1. TiC (Fm-3m), interstitial Cl, another low site, Cl takes a site of C and pushes that atom out, Cl next to 6 Ti and 5 C, host C displaced off the lattice sites, 0.05 Å from the nearest ideal C site: r²SCAN+rVV10 on rescaled r²SCAN geometries (remark: not checked against measurements; the lowest interstitial has a host atom off its site, which may take a high barrier to reach) ZPE-uncorrected site energy measured from the r2SCAN-preferred chlorine site (coordination of 6 Ti and 4 C, host carbon displaced off the lattice sites) 0.04 eV